Calculated properties

Dy$_2$Cu(SO$_4$)$_2$(TeO$_3$)$_2$ (space group P-1, #2)
functional: r²SCAN
vibrational free energy at 50 K: 79 meV atom⁻¹
vibrational free energy at 100 K: 77 meV atom⁻¹
vibrational free energy at 200 K: 67 meV atom⁻¹
vibrational free energy at 298 K: 49 meV atom⁻¹
vibrational free energy at 600 K: -37 meV atom⁻¹
vibrational free energy at 1000 K: -205 meV atom⁻¹

MgHfNi$_2$Bi$_2$ (space group I-42d, #122)
functional: r²SCAN
vibrational free energy at 50 K: 27 meV atom⁻¹
vibrational free energy at 100 K: 23 meV atom⁻¹
vibrational free energy at 200 K: 2 meV atom⁻¹
vibrational free energy at 298 K: -29 meV atom⁻¹
vibrational free energy at 600 K: -171 meV atom⁻¹
vibrational free energy at 1000 K: -418 meV atom⁻¹

Sr$_3$SiO$_5$ (space group P4/ncc, #130)
functional: r²SCAN
vibrational free energy at 50 K: 63 meV atom⁻¹
vibrational free energy at 100 K: 61 meV atom⁻¹
vibrational free energy at 200 K: 48 meV atom⁻¹
vibrational free energy at 298 K: 28 meV atom⁻¹
vibrational free energy at 600 K: -71 meV atom⁻¹
vibrational free energy at 1000 K: -257 meV atom⁻¹

SmRhSn (space group P-62m)
functional: r²SCAN
vibrational free energy at 50 K: 20 meV atom⁻¹
vibrational free energy at 100 K: 14 meV atom⁻¹
vibrational free energy at 200 K: -13 meV atom⁻¹
vibrational free energy at 298 K: -51 meV atom⁻¹
vibrational free energy at 600 K: -212 meV atom⁻¹
vibrational free energy at 1000 K: -486 meV atom⁻¹

Ruddlesden-Popper K$_3$Zn$_2$F$_7$
functional: r²SCAN
vibrational free energy at 50 K: 38 meV atom⁻¹
vibrational free energy at 100 K: 35 meV atom⁻¹
vibrational free energy at 200 K: 20 meV atom⁻¹
vibrational free energy at 298 K: -6 meV atom⁻¹
vibrational free energy at 600 K: -127 meV atom⁻¹
vibrational free energy at 1000 K: -346 meV atom⁻¹

La2SnS5 (space group Pbam)
functional: r²SCAN
vibrational free energy at 50 K: 33 meV atom⁻¹
vibrational free energy at 100 K: 30 meV atom⁻¹
vibrational free energy at 200 K: 12 meV atom⁻¹
vibrational free energy at 298 K: -17 meV atom⁻¹
vibrational free energy at 600 K: -146 meV atom⁻¹
vibrational free energy at 1000 K: -377 meV atom⁻¹

SrMg$_2$O$_3$ (space group Immm, #71)
functional: r²SCAN
vibrational free energy at 50 K: 64 meV atom⁻¹
vibrational free energy at 100 K: 63 meV atom⁻¹
vibrational free energy at 200 K: 55 meV atom⁻¹
vibrational free energy at 298 K: 39 meV atom⁻¹
vibrational free energy at 600 K: -45 meV atom⁻¹
vibrational free energy at 1000 K: -212 meV atom⁻¹

RbBe2F5 (space group C2)
functional: r²SCAN
vibrational free energy at 50 K: 71 meV atom⁻¹
vibrational free energy at 100 K: 68 meV atom⁻¹
vibrational free energy at 200 K: 55 meV atom⁻¹
vibrational free energy at 298 K: 34 meV atom⁻¹
vibrational free energy at 600 K: -64 meV atom⁻¹
vibrational free energy at 1000 K: -247 meV atom⁻¹

CaSeO$_3$ (space group P2$_1$/c, #14)
functional: r²SCAN
vibrational free energy at 50 K: 64 meV atom⁻¹
vibrational free energy at 100 K: 62 meV atom⁻¹
vibrational free energy at 200 K: 51 meV atom⁻¹
vibrational free energy at 298 K: 32 meV atom⁻¹
vibrational free energy at 600 K: -61 meV atom⁻¹
vibrational free energy at 1000 K: -241 meV atom⁻¹

InAl2N3 (space group Cmc21)
functional: r²SCAN
vibrational free energy at 50 K: 86 meV atom⁻¹
vibrational free energy at 100 K: 85 meV atom⁻¹
vibrational free energy at 200 K: 80 meV atom⁻¹
vibrational free energy at 298 K: 68 meV atom⁻¹
vibrational free energy at 600 K: 2 meV atom⁻¹
vibrational free energy at 1000 K: -139 meV atom⁻¹

Sr$_2$MgIrO$_6$ (space group I4/m, #87)
functional: r²SCAN
vibrational free energy at 50 K: 61 meV atom⁻¹
vibrational free energy at 100 K: 59 meV atom⁻¹
vibrational free energy at 200 K: 48 meV atom⁻¹
vibrational free energy at 298 K: 29 meV atom⁻¹
vibrational free energy at 600 K: -66 meV atom⁻¹
vibrational free energy at 1000 K: -247 meV atom⁻¹

NaBS2 (space group R-3c)
functional: r²SCAN
vibrational free energy at 50 K: 58 meV atom⁻¹
vibrational free energy at 100 K: 54 meV atom⁻¹
vibrational free energy at 200 K: 38 meV atom⁻¹
vibrational free energy at 298 K: 13 meV atom⁻¹
vibrational free energy at 600 K: -101 meV atom⁻¹
vibrational free energy at 1000 K: -307 meV atom⁻¹